Computed values

Task: estimate the DD-r2SCANH result for the Pb_{Na} defect (site 2 of 2) in tetragonal Na2CdTiO4 (space group #82) (x_Pb = 10%).
Answer: calculated largest eigenvalue gap in the neighborhood of the Fermi level 3.163 eV, calculated E_LUMO − E_HOMO 2.190 eV, net μ_spin per cell 1 Bohr magnetons and largest atomic spin magnetic moment 0.166 Bohr magnetons

Q: What does r2SCAN give for the Y_{Sc} defect (site 1 of 4) in tetragonal ordered Sc0.875In0.125N (space group #123) (x_Y = 14.3%)?
A: The calculated largest eigenvalue gap in the neighborhood of the Fermi level is 0.419 eV and the calculated E_LUMO − E_HOMO is 0.419 eV.

Q: What does LDA give for the P_{S} defect (1-fold site) in tetragonal BiSbOS2 (space group #129) (x_P = 12.5%) (remark: doubtful)?
A: The net μ_spin per cell is 0.206 Bohr magnetons and the largest atomic spin magnetic moment is 0.095 Bohr magnetons.

Q: What does r2SCAN give for hexagonal Mg3NiPd2Ga3 (space group #189)?
A: The calculated band gap Eg is 0.00 eV.

Q: What does LDA give for trigonal AuCuSn2(10-10) (space group #164) (3.7 Å thick)?
A: The average DOS within approximately ±0.2 eV of the Fermi level is 0.590 states/eV per atom.

Task: estimate the vdW-DF-C09 result for rhombohedral AgCuF6 (space group #148) (remark: doubtful: it includes the strain energy of another functional's geometry).
Answer: formation energy per atom -1.25 eV atom⁻¹

Task: estimate the HISS+SOC result for a thin (010)-oriented layer of Ba2PtAuAl4 (with a thickness of about 8 Å, orientation given in the ordered crystal's own axes).
Answer: calculated band gap Eg 0.00 eV

Task: estimate the r2SCAN+rVV10 result for Nb2CSe2 (space group P-3m1).
Answer: lattice parameter a 3.323 Å and unit-cell parameter c 9.087 Å

Task: estimate the PET-OMat-S (machine-learned potential) result for Lu substituting for Sc (site 1 of 3) in MgSc5 (space group P-6m2) (1 in 20).
Answer: substitutional energy 0.08 eV

Task: estimate the PBEsol result for a thin (100)-oriented layer of YZnSn2 (thickness of about 9 Å, with substitution of the outermost Sn by In).
Answer: average DOS within approximately ±0.2 eV of the Fermi level 0.549 states/eV per atom

Task: estimate the r2SCAN+rVV10 result for a sheet of SnAt2 (space group P63mc) (3 layers).
Answer: electron effective mass 0.18 m_e

Q: What does PBEsol+SOC give for the (100) surface of Fe2Pd8Ag (space group C2/m) (6.6 Å film)?
A: The WF is 4.61 eV.

Task: estimate the PBEsol result for the neutral V_{N} defect in tetragonal Hf4TiCN4 (space group #87) (supercell of 30 atoms).
Answer: average DOS within approximately ±0.4 eV of the Fermi level 0.335 states/eV per atom

Task: estimate the PBEsol result for hexagonal Mg2CuAl (space group #194).
Answer: calculated band gap Eg 0.00 eV

Task: estimate the r2SCAN result for the Cu_{Ni} defect (4-fold site) in orthorhombic Y2IrNi3Ga4 (space group #21) (1 in every 9 substituted).
Answer: average DOS within approximately ±0.4 eV of the Fermi level 0.577 states/eV per atom

Task: estimate the r2SCAN result for monoclinic ordered In0.25Al0.75As0.75Sb0.25(010) (space group #8) (8.3 Å thick).
Answer: E_vac − E_VBM 5.43 eV